Simulation summary

| Crystal | Space group | Case | Functional | Remark | Fermi surface area (both spin channels included) [Å⁻²] | Mean Fermi velocity v$_F$ [×10⁵ m/s] | Density of states at the Fermi level [states/(eV atom)] |
|---|---|---|---|---|---|---|---|
| orthorhombic Au$_3$Hf | Pmmn, No. 59 | cell chosen so that a < b | TASK | not checked against measurements | 22.0 | 7.13 | 0.369 |